At the r²SCAN+rVV10 level, the band of the torsion of OH bonded to Si (one mode per cell) at the reacting site after the step O-H* + Hf(NEt2)4 → O-Hf(NEt2)3* + HNEt2 on OH-terminated α-cristobalite SiO2(101) with 4.9 single Si-OH groups per nm² (1.6 nm² cell) (remark: the product may have lower forms) shows a participation of the named motion in the band of 72 %.